DFT results

At the r2SCAN+rVV10 level, NaSiB3 (R-3m) shows a bulk modulus K of 114 GPa.
At the r2SCAN+rVV10 level, HfNbONS2 (P21) shows a bulk modulus K of 165 GPa.
At the DFT (PBEsol) level, Lu4SiAsSe2 (I-4m2) shows a bulk modulus K of 84 GPa.
According to DFT (r2SCAN), ScMnCo2 (Fm-3m) has a bulk modulus K of 143 GPa.
At the DFT (r2SCAN) level, Fe7Ni5 (Cmmm) shows a bulk modulus K of 187 GPa.
At the DFT (r2SCAN) level, Fe3Pd (Fm-3m) shows a bulk modulus K of 179 GPa.
At the r2SCAN+U level, K2Cu4O3 (I4/mmm) shows a bulk modulus K of 23 GPa.
At the r2SCAN+D4 level, Y3C4I2 (C2/m) shows a bulk modulus K of 33 GPa.